B/P co-doped amorphous silica (3 B and 2 P per 14 Si, Si28B6P4O75 supercell), reaction P-O + NH3 → P-NH2 + H-O of one molecule with one P-O bond, at one 1.57 Å bond picked as typical, with the attacked P bonded to 4 O, and the leaving O to 1 P and 1 Si at an angle of 138° to the bond, before the molecule comes by r2SCAN+rVV10 (remark: the glass is a bond-switching model) => Bader charge on P at the site of attack 3.76 e, AIM charge on the departing oxygen atom -1.60 e